First-principles data

[r²SCAN] cubic carbon (Fd3̄m, #227), Nb at a substitutional site, most favourable atomic arrangement for each defect charge: (0/-) charge transition level above the VBM = 3.08 eV, pressure derivative of the (0/-1) level position above the valence-band maximum = 2 meV/GPa, d[E_C − ε(0/-1)]/dP = 3 meV/GPa
[HSE] As_S defect in a free-standing 1T-HfS₂ monolayer (remark: such values missed their lab check): (0/-) charge transition level above the VBM = 0.92 eV, (0/-) charge transition level below the CBM = 1.26 eV, CTL (0/-1) w.r.t. vacuum = -6.14 eV
[r2SCAN with HSE06 band edges] paratellurite (tellurium dioxide), interstitial F (remark: a lower state may be missing; the host's gap may be too narrow; the carriers probably lie mostly on the host's atoms): (+/-) charge transition level above the VBM = 1.46 eV, (+/-) charge transition level below the CBM = 2.70 eV
[DD-r2SCAN] wurtzite GaN (P63mc), Pt on Ga's site, net spin 2 μB at charge +1 and 3 μB at charge 0: (+/0) charge transition level above the VBM = 1.14 eV, (+/0) charge transition level below the CBM = 2.55 eV
[HSE] cuprite (copper(I) oxide), interstitial Ni (remark: a lower state may be missing; spin-orbit coupling matters here, and is left out; less sure for a partly filled d or f shell; this method missed its lab check): (+/0) charge transition level above the VBM = 1.07 eV, (+/0) charge transition level below the CBM = 0.97 eV
[DD-r2SCAN] InGaZnO4 (P2/m), P on O's site, with its cations ordered, on the O site with 3 In + 1 Zn neighbours at a mean 2.12 Å, net spin 0 μB at charge +7 and 1 μB at charge +6, in a metastable form at charge +6 (remark: it has rearranged away from the named sites; one charge is never the lowest (negative U); an unsure charge correction): (7+/6+) charge transition level above the VBM = 2.21 eV, (7+/6+) charge transition level below the CBM = 1.87 eV
[r2SCAN with HSE06 band edges] monoclinic ordered Ga₀.₁₂₅Al₀.₈₇₅N (Cm, #8), interstitial Ru, ordered alloy (remark: a lower state may be missing; less sure for a partly filled d or f shell; the host's gap may be too narrow): (0/-) charge transition level above the VBM = 4.03 eV, (0/-) charge transition level below the CBM = 1.20 eV, (-/2-) charge transition level above the VBM = 4.78 eV, (-/2-) charge transition level below the CBM = 0.45 eV
[HSE] β-silicon nitride, interstitial Al (remark: a lower state may be missing; a charge may not be stable; an unsure finite-size correction; the carriers may be the host's own; the host's gap may be too narrow; this method missed its lab check): (4-/5-) charge transition level above the VBM = 5.47 eV, (4-/5-) charge transition level below the CBM = 0.30 eV
[DD-r2SCAN] silicon, Pt at a substitutional site, net spin moment: 0 μB for charge +2, 1 μB for charge +1: (2+/+) charge transition level above the VBM = 0.04 eV, (2+/+) charge transition level below the CBM = 1.11 eV [measured: Si (Fd-3m): defect level above the valence band = 0.09 eV (single crystal, for Pt, double donor, +/++, substitutional, DLTS), defect level above the valence band = 0.08 eV (single crystal, for Pt, double donor, substitutional, average of measurements, DLTS)]
[DD-r2SCAN] 4H-silicon carbide, Cu-for-Si substitution, most favourable atomic arrangement for each defect charge (remark: not checked against measurements): (0/-) charge transition level above the VBM = 1.41 eV, pressure derivative of the (0/-1) level position above the valence-band maximum = 3 meV/GPa, d[E_C − ε(0/-1)]/dP = 0 meV/GPa
[r2SCAN with HSE06 band edges] anatase (titania), Si-for-O substitution (remark: a charge may not be stable; an unsure finite-size correction; the host's gap is unsure): (6+/4+) charge transition level above the VBM = 3.46 eV, (6+/4+) charge transition level below the CBM = 0.17 eV
[rev-vdW-DF2] a vacancy of S in free-standing monolayer GaS (remark: such values missed their lab check): (2+/+) charge transition level above the VBM = -0.54 eV, (2+/+) charge transition level below the CBM = 2.97 eV, CTL (+2/+1) w.r.t. vacuum = -6.99 eV, (+/0) charge transition level above the VBM = 0.03 eV, (+/0) charge transition level below the CBM = 2.40 eV, CTL (+1/0) w.r.t. vacuum = -6.42 eV
[HSE] beta-gallium(III) oxide, C-for-O substitution, O site type: 3 × Ga at mean 1.87 Å, spin polarization 1 μB at q = +5 and 0 μB at q = +4 (remark: it has rearranged away from the named sites; the same atoms are lower as another defect; an unsure charge correction): (5+/4+) charge transition level above the VBM = 0.54 eV, (5+/4+) charge transition level below the CBM = 3.67 eV
[HSE] t-hafnia, N-for-O substitution (remark: the host's gap may be too narrow; not checked against measurements): (3+/+) charge transition level above the VBM = 2.09 eV, (3+/+) charge transition level below the CBM = 4.22 eV, (+/-) charge transition level above the VBM = 2.36 eV, (+/-) charge transition level below the CBM = 3.96 eV
[HSE] argutite (germania), Co-for-Ge substitution, most favourable atomic arrangement for each defect charge (remark: not checked against measurements): (0/-) charge transition level above the VBM = 1.15 eV, pressure derivative of the (0/-1) level position above the valence-band maximum = 13 meV/GPa, d[E_C − ε(0/-1)]/dP = 40 meV/GPa
[HSE] aluminum nitride, Li-for-Al substitution next to interstitial H, most favourable atomic arrangement for each defect charge (remark: the spin is unsure; not checked against measurements): (+/0) charge transition level above the VBM = 0.52 eV, pressure derivative of the (+1/0) level position above the valence-band maximum = -5 meV/GPa, d[E_C − ε(+1/0)]/dP = 49 meV/GPa
[HISS] monoclinic zirconium dioxide, Mo-for-Zr substitution, net spin moment: 2 μB for charge 0, 3 μB for charge -1 (remark: this method missed its lab check): (0/-) charge transition level above the VBM = 4.32 eV, (0/-) charge transition level below the CBM = 1.82 eV
[HISS] α-aluminum oxide (R3̄c, #167), P-for-O substitution, net spin moment: 1 μB for charge 0, 0 μB for charge -1 (remark: this method missed its lab check): (0/-) charge transition level above the VBM = 5.05 eV, (0/-) charge transition level below the CBM = 4.40 eV
[HSE] Si_Te in free-standing monolayer 2H-MoTe₂ (remark: depends on the cell's size; such values missed their lab check): (+/0) charge transition level above the VBM = -0.15 eV, (+/0) charge transition level below the CBM = 1.72 eV, CTL (+1/0) w.r.t. vacuum = -5.37 eV
[HSE] rutile magnesium fluoride (P4₂/mnm, #136), C-for-F substitution (remark: the host's gap may be too narrow): (3+/2+) charge transition level above the VBM = 3.34 eV, (3+/2+) charge transition level below the CBM = 6.13 eV, (0/-) charge transition level above the VBM = 7.13 eV, (0/-) charge transition level below the CBM = 2.34 eV
[r2SCAN+rVV10 with spin–orbit coupling] an adatom of P on free-standing monolayer 2H-WSe2 (remark: the same atoms are lower as another defect; such values missed their lab check): (+/0) charge transition level above the VBM = -0.18 eV, (+/0) charge transition level below the CBM = 1.59 eV, CTL (+1/0) w.r.t. vacuum = -5.27 eV, (0/-) charge transition level above the VBM = 1.22 eV, (0/-) charge transition level below the CBM = 0.19 eV, CTL (0/-1) w.r.t. vacuum = -3.87 eV
[r2SCAN+rVV10 on r2SCAN geometries] an extra Co atom in amorphous SiO2, mean over cells' lowest sites (remark: not checked against measurements; a learned potential made the glass; charge or spin leaves the guest in some cells; inside a band): (3+/2+) charge transition level above the VBM = -1.14 eV
[DD-RSH-CAM] cubic Y2O3 (Ia-3), interstitial B (remark: a lower state may be missing; a charge may not be stable; the host's gap may be too wide; this method missed its lab check): (3+/2+) charge transition level above the VBM = 5.07 eV, (3+/2+) charge transition level below the CBM = 2.01 eV, (2+/+) charge transition level above the VBM = 5.31 eV, (2+/+) charge transition level below the CBM = 1.77 eV
[DD-RSH-CAM] wurtzite CdS (P63mc), interstitial W (remark: a lower state may be missing; spin-orbit coupling matters here, and is left out; less sure for a partly filled d or f shell; this method missed its lab check): (3+/+) charge transition level above the VBM = 2.12 eV, (3+/+) charge transition level below the CBM = 0.69 eV